First-principles data

the reaction ScI3* → ScI2* + I* on Al/Sc-terminated Al3Sc(111) precovered with 3.4 CH3CH(CH2)CH3 per nm², 1.16 nm² cell / optB88-vdW//rev-vdW-DF2 (remark: the same calculation in rev-vdW-DF2 missed its lab check on clean surfaces' barriers; the barrier may be too high, as the path starts above the reactants' lowest state; the saddle has no imaginary mode on a rigid slab; the layer rearranges into a higher form than its reference, and a lower one may exist; any barrier to entering the layer is left out) / energy of the activated complex relative to the reactant in the gas phase: -0.83 eV
reaction Ni(tmeda)Cl2* → Ni(CH3N(CH2)CH2CH2N(CH3)CH3)Cl2* + H* on Al/Ni-terminated NiAl(110) precovered with 7.3 CH3 per nm², 1.64 nm² cell, tmeda: tetramethylethylenediamine / r2SCAN+rVV10//rev-vdW-DF2 (remark: the same calculation in rev-vdW-DF2 missed its lab check on clean surfaces' barriers; any barrier to entering the layer is left out; may be bound too weakly, as this method favours another spin; further bonds break past the saddle) / energy of the activated complex relative to the reactant in the gas phase: 0.47 eV
the reaction Mo((CH3)3CN)2(N(CH3)2)2* → Mo((CH3)3CN)(N(CH3)2)2* + (CH3)3CN* on Mo(321) precovered with 16.2 B per nm², 1.67 nm² cell / RPBE//rev-vdW-DF2 (remark: the barrier may be far too high, as the path may not begin at the reactant's lowest pose; the surface itself rearranges; only an estimate, as no saddle converged) / energy of the activated complex relative to the reactant in the gas phase: 0.36 eV
the reaction HCHO* → HCO* + H* on Ru(0001) precovered with 2.9 tmm per nm², 1.02 nm² cell, tmm: trimethylenemethane / r2SCAN+rVV10//rev-vdW-DF2 (remark: the same calculation in rev-vdW-DF2 missed its lab check on clean surfaces' barriers; any barrier to entering the layer is left out) / energy of the activated complex relative to the reactant in the gas phase: -1.14 eV